r2SCAN molecular dynamics run on rearranged form of fluorinated monoclinic HfO2(-111), with F, then modified (O replaced by 2 F: 1.5 per nm²), recoil ejection of HfF5 from the surface, Hf at z_top − 3.77 Å (z_top = highest atom), HfF5 kicked as one unit along the outward normal with its shared ligands, bonded to the surface via 2 Hf-O, 1 Hf-F and 5 F-Hf, A = 1.31 nm², T = 0 K (remark: not checked against measurements) finished: outward kinetic energy left to the HfF4 once it has escaped (estimated after a recoil of 21.7 eV) = 8.44 eV